Computed values

formula	space group	system	functional	remark	result
the first transition state in the aqueous cleavage of the Si-O bond of Si(OH)3-OB(OH)2 (a cluster model of borosilicate glass) by HF2⁻ with NH4⁺	-	3 further explicit waters, etchant at 1 mol/L, its parts already together, associative path; at this point: Si-F forms	B3LYP-D4/C-PCM	-	d(Si–O) for the bond to the leaving group 1.666 Å; imaginary frequency magnitude 163 cm^-1; Si-F distance (forming bond) 2.192 Å; bond angle between the attacking and departing groups 177 deg
TiN(111) with a full layer of NH in place of the next N layer	-	band of the Mo-N stretch of N bonded to Mo and three Ti (mixed with the symmetric Ti-N stretch of N bonded to Mo and three Ti; one mode per cell) at the reacting site after the step N-H* + MoO2Cl2 → N-MoO2Cl* + HCl, 0.9 nm² supercell	r2SCAN+rVV10	an idealized termination; the product may have lower forms	⟨d⟩ of the stretching bonds 1.864 Å; longitudinal Cartesian force constant between the bonded atoms 20.6 eV/Å²; participation of the named motion in the band 61 %
amorphous oxide of Ga and Zn in the atomic ratio 1:1	-	O atom (of a hydroxyl; neighbours Ga at 1.92 Å (which has 4 O), Ga at 1.95 Å (4 O); H at 0.974 Å; 0.97 Å from the defect) at an O vacancy holding two H (charge +2; as one H on metal and a hydroxyl; the missing O was bonded to 2 Ga and 1 Zn; nearest metals Ga at 1.9 Å, Ga at 1.9 Å, Ga at 3.5 Å, Zn at 3.8 Å and Ga at 3.8 Å)	HSE06 ΔSCF on r2SCAN geometries	a learned potential made the glass; includes a lasting rearrangement of the glass; without the cell's charged background, about 0.2 eV higher per unit of positive charge	O 1s XPS binding energy shift vs. the mean over O atoms in the defect-free film 1.94 eV
Ir	Fm-3m	randomly placed Ge atoms on Ir sites, 12.0 per 100 lattice sites	DFT-PBEsol	-	minimum interatomic distance r_min for Ge-Ge pairs 2.76 Å; d_min(Ge–Ir) 2.49 Å; minimum interatomic distance r_min for Ir-Ir pairs 2.60 Å
C-type O₃Y₂	-	point defect Co_{Y}, 6-fold O-coordinated Y site, mean distance 2.28 Å, total magnetic moment 3 μB for q = +1 and 4 μB for q = 0, metastable configuration for q = +1	DD-r2SCAN	the same atoms are lower as another defect	E(0/+) - E_VBM 1.03 eV; E_CBM - E(0/+) 5.79 eV
AlN	-	S_{N}-S_{N}, charge -1, spin 1/2, about Cs symmetry, nucleus: S with 4 Al at 2.21 to 2.37 Å, part of the defect, 3.35 Å from the atom with the most spin	DD-PBE0 on HSE06 geometries	-	C_Q(³³S) 3.08 MHz; Voronoi spin population of the atom 0.000 electrons
gas-phase proton-transfer reaction TiBr₄ + PH₃ → Ti(PH₂)Br₃ + HBr	-	-	transition-state theory with Eckart tunneling on ωB97M-V//ωB97X-D3(BJ)	this method missed its lab check on rates	log₁₀ of the second-order rate constant (cm³ molecule⁻¹ s⁻¹) in the infinite-pressure limit at 100 °C -34.3; log₁₀ of the second-order rate constant (cm³ molecule⁻¹ s⁻¹) in the infinite-pressure limit at 200 °C -29.7; log₁₀ of the second-order rate constant (cm³ molecule⁻¹ s⁻¹) in the infinite-pressure limit at 300 °C -26.7; log₁₀ of the second-order rate constant (cm³ molecule⁻¹ s⁻¹) in the infinite-pressure limit at 400 °C -24.5
amorphous In-Ga-Zn oxide (In:Ga:Zn = 2:1:2)	-	hydroxyl's O at interstitial H (charge -1; with two electrons trapped on metals)	LAK ΔSCF on r2SCAN geometries	a learned potential made the glass; without the cell's charged background, about 0.2 eV higher per unit of positive charge; most sites may ionize in a larger cell; some sites aren't minima in HSE06; most sites include a lasting rearrangement of the glass; most sites are probably less stable than at charge +1	O 1s core-level binding energy shift relative to the O average in the defect-free film, averaged over the 6 sites bonded to 1 In and 2 Zn 1.11 eV
excess W atom in non-crystalline SiO₂	-	charge state q = 0, lowest-energy site per supercell, averaged over supercells	DFT-r2SCAN	not checked against measurements; a learned potential made the glass	solution energy referenced to bulk W 5.65 eV; solution energy with a gas-phase W atom as reference -2.27 eV
AlMo₃	No. 223	Ar bound to the Mo vacancy, Ar in a Mo vacancy surrounded by 6 Mo and 4 Al, vacancy creation included, Ar supplied as gas, removed Mo to pure Mo	r2SCAN+rVV10 on rescaled r2SCAN geometries	not checked against measurements	dissolution energy neglecting zero-point vibrations 9.31 eV; energy of solution corrected for zero-point vibrations using r2SCAN frequencies 9.35 eV
(010) surface of YF₃ with one extra YF₃ unit	-	reaction Y(CH3)2* + F* + CH4(g) → Y(CH3)3* + HF(g) at the added Y atom (originally bonded to 6 F), surface unit cell of 1.66 nm²	RPBE//r2SCAN+rVV10	not checked against measurements	ΔE_rxn for the ligand-uptake step 3.27 eV
amorphous GeSe2	-	one CO molecule, at one cell's lowest site, centred 3.2 Å from the nearest atom of the undisturbed glass, closest contact C to Se 3.22 Å	r2SCAN+rVV10	not checked against measurements; a learned potential made the glass	incorporation energy relative to the isolated gas species (negative if bound) -0.21 eV; zero-point correction to the dissolution energy 0.03 eV
CHf	No. 225	Tiᵢ diffusion	DFT-r2SCAN	-	Bader charge on Ti at the saddle point 1.16 e; magnetic moment of Ti at the transition state 0.5 μB; relaxation volume at the saddle point 22.8 Å^3; shortest Ti–C separation in the transition-state geometry 1.93 Å; shortest Ti–Hf separation in the transition-state geometry 2.23 Å
GaP	No. 216	Ga-site As impurity at the Lomer edge dislocation with P core, Burgers vector 1/2⟨110⟩, line along ⟨110⟩, glide plane (001), core structure: 5/7 ring, one defect per 15.4 Å of line	DFT-r2SCAN	this method missed its lab check in Si; may be much too strong, as the cell's other dislocations add to the shear; the crystal between the cell's cores is strongly sheared	segregation energy to the dislocation with E_F at VBM + 0.34 eV, sign chosen so that positive means attraction 0.53 eV; segregation energy to the dislocation with E_F at VBM + 1.14 eV, sign chosen so that positive means attraction 1.25 eV
V_O near the a-ZrO₂/a-Al₂O₃ interface	-	5.4 Å into the amorphous ZrO2 from interface 1, total charge 0, reaction: the O vacancy + H2 → 2 H on its cations	DFT-HSE06	one path at one site in one model; the H2 is bound to the site; a doubtful saddle; no saddle lies above both ends; more than one step, with one saddle converged; not checked against measurements	energy of the transition state with respect to the neutral site plus free H₂ 0.13 eV
hydroxylated (101) face of α-cristobalite SiO₂ with 4.9 OH nm⁻² present as single silanols	-	band of the C-C stretch of CH3 bonded to C (mixed with the C-C stretch of CH2 bonded to C and Si; one mode per cell) at the reacting site after the step O-H* + Si(nPr)(OMe)3 → O-Si(nPr)(OMe)2* + MeOH, 1.6 nm² supercell	r2SCAN+rVV10	the product may have lower forms	⟨d⟩ of the stretching bonds 1.522 Å; longitudinal Cartesian force constant between the bonded atoms 18.7 eV/Å²; participation of the named motion in the band 39 %
SiO2 on Si(110)	-	O atom (bonded to 2 Si at 1.62 Å with an angle of 127°; 2.2 Å from the defect's centre; 5.3 Å into the amorphous SiO2 from the interface) at a Si dangling bond (backed by three O) with added Cl (charge 0; 4.6 Å into the amorphous SiO2 from the interface) in a stack	r2SCAN ΔSCF on HSE06 geometries	atoms' shifts narrowly missed their lab check; one small model of the interface	O 1s BE shift vs. the same atom without the defect 0.19 eV
a-GeS₂	-	reaction S-S + HBr → S-Br + H-S of one molecule with one S-S bond, typical homopolar bond of 2.06 Å, target S with 1 S and 1 Ge neighbours, departing S with 1 S and 1 Ge neighbours, making 94° with the bond	rev-vdW-DF2 on r2SCAN+rVV10 geometries	barely checked against measurements; a learned potential made the glass; probably about 0.2 eV too low, to judge by coupled cluster on molecules	TS energy (relative to the isolated molecule and bare glass) 0.99 eV; barrier height from the molecule's lowest-energy configuration adjacent to the bond 1.40 eV
clean Au(111)	-	ordered monolayer of the thiol C11H24OS (R-SH → RS* + ½ H2, R = 11-hydroxyundecyl)	optB88-vdW on rev-vdW-DF2 geometries	not checked against measurements; without the metal adatoms that real thiolates bind; without the herringbone reconstruction; a small difference, which magnifies errors	incremental reaction energy per added molecule (3.92 → 4.58 nm⁻², negative if exothermic) -2.3 eV; incremental reaction energy per added molecule (4.58 → 5.49 nm⁻², negative if exothermic) -1.3 eV
reaction Hf(CH3O)(MeCp)2(CH3)(NH)* + H* → Hf(CH3O)(MeCp)2(NH)* + CH4* on Hf/N-terminated HfN(100)	-	-	rev-vdW-DF2	this method puts whole depositions too far uphill	ΔE of reaction with adsorbates at infinite separation -0.80 eV
aluminum-doped ZrO₂, antipolar orthorhombic phase (Pbca), 12.5% of cation sites doped, 3.12% of oxygen sites vacant as compensation	-	+2% biaxial strain relative to the polar phase's (001) plane, lowest-energy orientation for this phase, one Zr₂₈Al₄O₆₂ SQS cell	DFT-r2SCAN	not checked against measurements	shortest axis of the pseudocubic unit cell 4.941 Å; length of the middle pseudocubic axis 5.138 Å; longest pseudocubic lattice parameter 5.372 Å
I atom adsorbed on the mixed Co/Si-terminated CoSi(100) surface with 6.0 I/nm² preadsorbed	-	1.17 nm² surface supercell	RPBE//rev-vdW-DF2	the same calculation in rev-vdW-DF2 missed its lab check on clean surfaces	E_ads (negative if bound) -0.52 eV; adsorption energy penalty vs. the clean surface (positive = weaker binding) 1.67 eV
a shorted capacitor of polar (Pca21) ZrO2 (001) between Ti-ended TiN(111) electrodes	-	8 cation planes thick, rock-salt TiN strained to fit the film, abrupt single-domain model, polarization counted from cubic fluorite, with 1/2 H added for each outermost cation at its top interface, polarized toward the top interface, planes counted from the interface that the polarization points away from	r2SCAN+rVV10	not checked against measurements	g(E_F) for cation layer 7 0.059 per eV per cation; g(E_F) for cation layer 8 0.30 per eV per cation
anatase O₂Ti	-	point defect Mn_{Ti}, net spin moment: 2 μB for charge +1, 3 μB for charge 0	DFT-HSE06	the same atoms are lower as another defect; the spin is unsure; may be a broken-symmetry spin state; such energies were too low in their lab check	classical (Franck-Condon) emission energy for radiative electron capture at charge +1 1.61 eV
interstitial O near the interface of amorphous Al2O3 on amorphous SiO2	-	5.6 Å into the amorphous SiO2 from interface 1, bonded to 1 O + 1 Si at charge +1, bonded to 2 Si at charge -2, Fermi level at the VBM of amorphous Al2O3, against O2 molecules	DFT-r2SCAN	one site in one model; not converged with the cell's size; not checked against measurements	formation energy for a defect charge of 0 0.37 eV; formation energy for a defect charge of -1 3.12 eV
clean Ni(111)	-	ordered monolayer of the phosphonic acid C8H19O3P (R-PO(OH)2 → RPO3H* + ½ H2, R = octyl), 3.21 molecules/nm², 1 per cell	r2SCAN+rVV10 on rev-vdW-DF2 geometries	this kind of calculation missed its lab check; such changes were mostly too negative	work-function modification Δϕ due to the coating -1.24 eV
Ga-substituted polar orthorhombic ZrO₂ with Ga on 12.5% of cation sites and 3.12% of the O sites vacant to compensate it	-	0% biaxial strain relative to the polar phase's (111) plane, lowest-energy orientation for this phase, one Zr₂₈Ga₄O₆₂ SQS cell	DFT-r2SCAN	not checked against measurements; the best-oriented polar phase is strongly distorted	shortest axis of the pseudocubic unit cell 5.045 Å; length of the middle pseudocubic axis 5.104 Å; longest pseudocubic lattice parameter 5.283 Å
Ru(0001) covered by a quarter monolayer of hcp-hollow O in a (2×2) structure	-	band of the C-H stretch of CH3 bonded to N (mixed with the antisymmetric C-H stretch of CH3 bonded to N; the 2nd highest in wavenumber of 4 such; 2 modes per cell) at the reacting site after the step Hf(NMe2)4 → Hf(NMe2)3* + NMe2*, 1.0 nm² supercell	DFT-PBEsol	such values missed their lab check in r2SCAN+rVV10; the product may have lower forms	harmonic freq. (intensity-weighted avg.) 2880 cm^-1
V_O–2H complex near the a-SiO₂/β-Ga₂O₃(2̄01) interface	-	interface 1, 1.0 Å deep in β-Ga₂O₃	TASK	one site in one model; the passivant doesn't stay bonded at the defect; a nearby site is lower; a lower state of another sort isn't counted; includes a wider rearrangement of the stack; its depth differs with its charge; the same calculation in HSE06 missed its lab check	ε(+4/+2) − E_VBM(β-Ga₂O₃) 1.35 eV
sapphire (Al₂O₃)	-	Si_{Al}-Oᵢ, charge -3, C1 symmetry, local vibrational mode: the only one found about its light atoms, mostly of atoms other than the defect's Si and O	DFT-r2SCAN	may depend on the cell's size and k-points	modal KE fraction (O neighbour, 1.78 Å from defect Si) 0.51; modal KE fraction (O neighbour, 1.72 Å from defect Si) 0.20; fractional contribution of the defect's oxygen atom to the kinetic energy of the mode 0.08; kinetic energy distribution (KED) fraction for one oxygen atom in the vicinity of the defect 0.08
gaseous MnBr2	-	name: manganese dibromide	binary-encounter-Bethe (BEB) theory on G0W0 levels//ωB97X-D3(BJ)	not checked against measurements	total ionization cross section at an incident electron energy of 12 eV 0.632 Å²; total ionization cross section at an incident electron energy of 15 eV 2.75 Å²; total ionization cross section at an incident electron energy of 20 eV 5.74 Å²; total ionization cross section at an incident electron energy of 30 eV 9.26 Å²; total ionization cross section at an incident electron energy of 50 eV 11.6 Å²; total ionization cross section at an incident electron energy of 70 eV 11.9 Å²
amorphous oxide of In and Ga in the atomic ratio 2:1	-	Ga atom (neighbours O at 1.83, 1.90 and 1.92 Å; H at 1.59 Å; nearest metal In at 3.18 Å; 1.59 Å from the defect) at an O vacancy holding two H (charge +2; as one H on metal and a hydroxyl; the missing O was bonded to 1 In and 2 Ga; nearest metals Ga at 2.0 Å, Ga at 2.1 Å, In at 2.4 Å, In at 3.0 Å and Ga at 3.7 Å)	LAK on r2SCAN geometries	such values missed their lab check; a learned potential made the glass; the sign means little, as η is near 1	nuclear quadrupole coupling constant C_Q of ⁷¹Ga -20.5 MHz; quadrupolar asymmetry 0.99